MACE-MPA-0 (machine-learned potential) gives KScPBr [R3m] a heat of formation of -1.33 eV/atom.
DFT-PBE predicts that In2NiSn [Fm-3m] has a crystal density of 7.651 g/cm^3, a mean nearest-neighbour (NN) spacing of 3.061 angstrom, a lattice constant a of 7.070 angstrom and a mean distance d_avg of the 8 nearest atoms from the In site of 3.061 angstrom.
PET-OMat-S+D3(BJ) (machine-learned potential) gives Cu4SiCS6 [C2] a lowest zone-center optical phonon frequency (negative if imaginary) of 32.70 cm-1.
SevenNet-l3i5 (machine-learned potential) gives Mg2CdZnO4 [P4/mmm] ((001)-plane biaxial strain: -1.5%) a cell volume per atom of 10.9 A^3/atom.